AlSe (No. 12), 2D form, 2-layer-thick film by r2SCAN+D3(BJ) -> calculated E_g (direct) 2.797 eV
InAlO3 (No. 194) by PET-OMAD-S+D3(BJ) (machine-learned potential) -> volume per atom 11 Å³/atom
rhombohedral BN, 2D form, 2-layer-thick film by rev-vdW-DF2 (remark: doubtful) -> EA 1.4 eV [measured: BN (cubic, F-43m): electron affinity = -0.3 eV]
Al2Zr5C3 (No. 12), N substituting for C (N_C) (site 1 of 2), 1 in every 9 substituted by RPBE (remark: doubtful: it includes the strain energy of another functional's geometry) -> substitution energy -1.9 eV
HfSSe (No. 12) by r2SCAN+D3(BJ) -> volume per atom 24 Å³/atom
PtHfSe4 (No. 12) by PBE+D3(BJ) -> average interlayer spacing 6.027 angstrom
ordered Si0.5Ge0.5 (No. 164), P substituting for Ge (P_Ge) (site 2 of 3), 1 in every 24 substituted by DFT (PBE) (remark: doubtful: the moment doesn't fit the electron count, so bands are partly filled on this k-mesh) -> total spin magnetic moment of the cell 0.768 μB, largest local spin magnetic moment μ_spin 0.028 μB
ordered Sn0.5Ge0.25Si0.25 (No. 160), Bi substituting for Sn (Bi_Sn) (next to 1 Ge and 3 Si), 1 in every 14 substituted by DFT (r2SCAN) -> calculated E_LUMO − E_HOMO 0.000 eV